Simulation summary

InGa₂PAs₂ [P3m1, #156], (112̄0)-oriented surface, film thickness 6.2 Å / PBE / mean distance to the nearest neighbour: 2.465 Å / distance between the film's outermost nuclei: 4.927 Å / shortest distance between two atoms: 2.368 Å